| Formula | Space group | Case | Theory | Remark | E_vac − E_F [eV] |
|---|---|---|---|---|---|
| Hf2TaSe6 | - | neutral tantalum-on-hafnium antisite defect in a sheet, 36-atom cell | r²SCAN | - | 5.13 |
| La3AuGa3Ge2 | P-62m | (10-10) facet, 12.6 Å film | vdW-DF2 | - | 2.43 |
| In3Te | R-3m | (11-20) surface, 4.1 Å film | PBEsol | - | 4.12 |
| Au2SnSb | R-3m | (11-20) facet, 4.1 Å film | r²SCAN | - | 4.30 |
| TiWB2 | Amm2 | (110) surface, 6.6 Å film | MS-B86bl | - | 4.19 |
| HfPt2 | - | thin film exposing the (101) face, about 13 Å thick ({301} on the underlying tetragonal axes), with Ni for the outermost Pt | PBEsol | - | 4.52 |
| Ti2ZrMoTe8 | - | atomically thin sheet | r²SCAN | - | 5.02 |
| PdAu2Sn4 | C2/m | (010) facet, 4.2 Å film | r2SCAN+SOC | - | 4.68 |
| Sr2PbGe2 | Cmmm | (100) surface, 6.0 Å film | HSE06 | - | 3.36 |
| AuSb2S2 | P21/m | sheet, 1 layer | MS-B86bl | - | 5.27 |
| Mg2Ag3In | Cmmm | (010) facet, 13.9 Å film | r²SCAN | - | 4.22 |
| SrPtZn | P4/nmm | (100) facet, 8.7 Å film | GAM | - | 3.16 |
| Mg2RuGa | P63/mmc | (10-10) facet, 11.2 Å film | optB88-vdW | - | 3.85 |
| MgZr2 | C2/m | (10-11) facet, 10.9 Å film | r2SCAN+SOC | - | 3.79 |
| MnIr4 | I4/m | (110) surface, 4.2 Å film | HSE06 | not the ground state | 4.89 |
| L12 Fe3Pt | Pm-3m | (311) facet, 4.4 Å film | r2SCAN+rVV10 | - | 4.61 |
| Hf2AsP | R-3m | (10-10) facet, 4.3 Å film | HSE06 | - | 4.07 |
| Mg3La4Y | P4/mmm | (110) facet, 5.4 Å film | PBEsol | - | 3.29 |
| CoNiCuAl2 | P3m1 | (11-20) facet, 7.8 Å film | mBEEF | - | 4.71 |
| HfZrTiTe6 | Cm | atomically thin sheet, 2 layers | LDA | - | 5.08 |
| Zr2B | R3m | (11-20) facet, 6.3 Å film | r²SCAN | doubtful: the cells may differ in a second way, such as a distortion that only some of them made, so their differences needn't come from the stated change | 3.18 |
| HfPd2Sn | - | (110) film, about 9 Å thick, with Zr for the outermost Hf | HSE06 | - | 4.07 |
| La5YIn6 | Immm | (010) facet, 7.7 Å film | r2SCAN+D3(BJ)+SOC | - | 3.66 |
| Y2Al3Si2 | C2/m | (001) facet, 19.3 Å film | PBEsol | - | 3.82 |